Simulation summary

Calculations on CoNiGeSi in P21/m (+1% biaxial strain in the (010) plane) with DFT-PBEsol yield a longest Ni–neighbour distance in the first coordination sphere of 2.781 angstrom and a strain perpendicular to the (010) plane of -1.632 %.
With DFT-PBEsol, we obtain for CoPdNi2 in Pmm2 a longest Ni–neighbour distance in the first coordination sphere of 2.653 angstrom.
With DFT (r2SCAN), we obtain for Pt2Mo-type VNi₂ in Immm (uniaxially strained by -1% along [100]) a longest Ni–neighbour distance in the first coordination sphere of 2.535 angstrom and an average Poisson strain of 0.321 %.
Calculations on PdNi₃ in Cmmm (uniaxially strained by -1% along [001]) with DFT-PBE yield a longest Ni–neighbour distance in the first coordination sphere of 2.594 angstrom and an average Poisson strain of 0.315 %.
Calculations on PtNiGeSi in Pmn2₁ (biaxially strained by +1.6% in the (100) plane) with DFT-PBE yield a longest Ni–neighbour distance in the first coordination sphere of 2.998 angstrom and a strain perpendicular to the (100) plane of -1.886 %.
Calculations on TaMoCo₄Ni₂ in Amm2 (biaxially strained by +1.6% in the (010) plane) with DFT (LDA) yield a longest Ni–neighbour distance in the first coordination sphere of 2.636 angstrom and a strain perpendicular to the (010) plane of -1.190 %.
Calculations on Fe3NiB2 in Fmm2 with DFT-PBEsol yield a longest Ni–neighbour distance in the first coordination sphere of 2.665 angstrom.
With DFT-PBEsol, we obtain for Fe₄Co₃Ni in Pmm2 (biaxially strained by -2% in the (010) plane) (remark: doubtful) a longest Ni–neighbour distance in the first coordination sphere of 2.462 angstrom and a strain perpendicular to the (010) plane of -2.991 %.
With DFT-PBEsol, we obtain for Ag2NiSn in Pmmn (at 10 GPa) a longest Ni–neighbour distance in the first coordination sphere of 2.868 angstrom and a volumetric strain of -6.548 %.
Calculations on Ni₃Au₂Cd₃ in Pmmm (biaxially strained by -0.8% in the (001) plane) with DFT-PBE yield a longest Ni–neighbour distance in the first coordination sphere of 2.947 angstrom and a strain perpendicular to the (001) plane of 0.996 %.
Calculations on Co₃Ni₃Sn₄S₄ in Cm (biaxially strained by -0.8% in the (001) plane) with DFT-PBEsol yield a longest Ni–neighbour distance in the first coordination sphere of 2.171 angstrom and a strain perpendicular to the (001) plane of 0.779 %.
With DFT-PBEsol, we obtain for Ni₂GeSi in Pmc2₁ (biaxially strained by -2.4% in the (001) plane) a longest Ni–neighbour distance in the first coordination sphere of 2.776 angstrom and a strain perpendicular to the (001) plane of 3.054 %.
With DFT-PBEsol, we obtain for PdNiGe₂ in P2₁/m (biaxially strained by +2% in the (001) plane) a longest Ni–neighbour distance in the first coordination sphere of 2.941 angstrom and a strain perpendicular to the (001) plane of -2.431 %.
With DFT-PBEsol, we obtain for Ni2PAs in C2/m (+2.4% biaxial strain in the (100) plane) a longest Ni–neighbour distance in the first coordination sphere of 2.725 angstrom and a strain perpendicular to the (100) plane of -1.935 %.
Calculations on FePtAuNi in Pmmm (pressurized to 2 GPa) with DFT-PBE yield a longest Ni–neighbour distance in the first coordination sphere of 2.759 angstrom and a volumetric strain of -1.054 %.
Calculations on Fe₆CoNi in Amm2 (biaxially strained by +1% in the (001) plane) with DFT-PBEsol yield a longest Ni–neighbour distance in the first coordination sphere of 2.461 angstrom and a strain perpendicular to the (001) plane of -0.743 %.
Calculations on Ni4ZnO5 in Immm (-1.5% biaxial strain in the (001) plane) with DFT-PBEsol yield a longest Ni–neighbour distance in the first coordination sphere of 2.089 angstrom and a strain perpendicular to the (001) plane of 1.950 %.
With DFT-PBEsol, we obtain for IrPtNi₂Si₄ in Pm (biaxially strained by -1.2% in the (100) plane) a longest Ni–neighbour distance in the first coordination sphere of 2.796 angstrom and a strain perpendicular to the (100) plane of 1.115 %.
With DFT-PBE, we obtain for NiSb₂ in Pnnm a longest Ni–neighbour distance in the first coordination sphere of 2.595 angstrom.
Calculations on MnFePtNi in Pmmm with DFT-PBE yield a longest Ni–neighbour distance in the first coordination sphere of 2.676 angstrom.
With DFT-PBEsol, we obtain for PdNi₃Ge₄ in Pm (pressurized to 10 GPa) a longest Ni–neighbour distance in the first coordination sphere of 2.806 angstrom and a volumetric strain of -5.540 %.
With DFT-PBEsol, we obtain for Ni₃Sn₂Bi₂ in Cm (uniaxially strained by +1% along [100]) a longest Ni–neighbour distance in the first coordination sphere of 2.914 angstrom and an average Poisson strain of -0.265 %.
Calculations on Co₂Ni₂GeSi₃ in Pm (biaxially strained by -3% in the (001) plane) with DFT-PBE yield a longest Ni–neighbour distance in the first coordination sphere of 2.895 angstrom and a strain perpendicular to the (001) plane of 3.028 %.
Calculations on Fe₆Co₅Ni in Cmmm with DFT-PBE yield a longest Ni–neighbour distance in the first coordination sphere of 2.474 angstrom.